Calculated properties

At the PBEsol level, Zn<sub>5</sub>FeZr<sub>6</sub> (space group Immm) shows a V/N of 17.4 Å3/atom.

According to HSE06+BSE, AgCa<sub>2</sub>LiCl<sub>6</sub> (space group R3) (at 2 GPa) has a binding energy E<sub>b</sub> of the lowest-energy direct exciton of 1.309 eV, a reflectance at 589 nm of 9.414 % and a real refractive index (589 nm) of 1.885.

At the PBEsol level, Ag4Cd2SnGeS8 (space group Pm) (at 4.5 GPa) shows a computed energy gap of 0.49 eV.

According to HISS, manganese aluminium boride MAB phase has a magnetization M of 0.35 μB per atom.

At the PBEsol level, Ni<sub>5</sub>Fe<sub>3</sub> (space group R-3m) (+0.8% biaxial strain in the (0001) plane) shows a V/N of 10.8 Å3/atom.

According to r2SCAN, USrO4 (space group R-3m) has a hole effective mass (harmonic mean over directions) of 1.496 m0.

According to r2SCAN+D3(BJ), SnZr<sub>4</sub>S<sub>7</sub>Se<sub>3</sub> (space group P3m1) has a V/N of 23.6 Å3/atom.

According to PBEsol, TaIrCoCu (space group F-43m) has a crystal density of 15.36 g/cm³, a mean nearest-neighbour distance of 2.591 Å, a length of lattice vector a of 5.984 Å and an average distance from the Ta site to its 8 nearest neighbors of 2.591 Å.

At the HSE06+D3 level, C12H9NOS2 (space group P21/c) (at 2 GPa) shows a length of lattice vector a of 6.685 Å, a unit-cell parameter b of 6.817 Å, a c of 21.40 Å, a crystal density of 1.686 g/cm³, a mean nearest-neighbour distance of 1.202 Å and a distance from nitrogen to the closest atom in its first coordination shell of 1.366 Å.

At the r2SCAN level, CrFrSe<sub>2</sub> (space group R-3m) shows a CBM effective mass of 0.37 m0.

At the PBEsol level, H4Hg2N2BrCl (space group Pmm2) (+2.4% biaxial strain in the (001) plane, other dimensions held) shows a computed minimum direct band gap of 2.392 eV.

At the PBEsol level, D1a Ni<sub>4</sub>Mo shows a DOS within ~0.2 eV of E<sub>F</sub> of 1.024 states/eV per atom.

According to HSE06, PdPt<sub>5</sub>Ti<sub>4</sub> (space group P4/mmm) has a V/N of 15.1 Å3/atom.

At the PBEsol level, Sn<sub>2</sub>SrRb<sub>2</sub>S<sub>4</sub> (space group C2/m) (+2% biaxial strain in the (001) plane) (remark: doubtful) shows a hole effective mass (harmonic mean over directions) of 0.553 m0.

At the Tersoff (force field) level, ordered Si<sub>0.2</sub>Ge<sub>0.8</sub> (space group R-3m) (+2% biaxial strain in the (11-20) plane, other dimensions held) shows an E<sub>strained</sub> − E<sub>unstrained</sub> of 10.48 meV per atom and an average in-plane normal stress (+ tensile, − compressive) of 3.641 GPa.

According to SevenNet-0+D3(BJ) (machine-learned potential), SnAl<sub>2</sub>O<sub>5</sub> (space group Pnnm) (remark: without LO-TO splitting) has a highest Γ-point phonon frequency of 955 cm^-1.